At the B2GP-PLYP-D3(BJ)//ωB97X-D3(BJ) level, the gas-phase electron-impact dissociative ionization e + ScCl₃(NH₃) → ScCl₃⁺ + NH₃ + 2e (remark: not checked against measurements) shows a thermodynamic threshold energy at 0 K of 12.57 eV.
At the RPBE level, C at a Σ3(110) twist GB in bcc Mo (area per solute atom of 0.84 nm²) (remark: the same calculation in r2SCAN missed its lab check) shows a min E_seg vs. interstitial solute in bulk Mo (E_seg < 0: segregation favored) of -1.17 eV.
According to r2SCAN with spin–orbit coupling + Boltzmann transport with a constant mean free path, gamma-ZrH (at the r2SCAN equilibrium geometry) (remark: the same calculation in r2SCAN missed its lab check; the mean Hall coefficient's sign depends on the scattering that is assumed; so anisotropic that a polycrystal's value can lie far from the mean) has an initial slope dρ_H/dB of the ordinary Hall resistivity for B ∥ a at 295 K (negative if electron-like) of -1.04 ×10⁻¹⁰ m³/C, a RH (ordinary, B → 0, B ∥ c, T = 295 K, negative if electron-like) of 1.67 ×10⁻¹⁰ m³/C and a low-field ordinary Hall constant at 295 K, averaged over field directions (positive if hole-like) of -0.139 ×10⁻¹⁰ m³/C.
According to CCSD(T)//ωB97X-D3(BJ), gaseous ZnCl(OMe) (name: chloro(methoxo)zinc) (remark: not checked against measurements) has a vertical ionization energy of 10.27 eV, an adiabatic ionization potential of 9.90 eV, an EA_adiab of 0.72 eV and a negative-ion vertical detachment energy of 2.10 eV.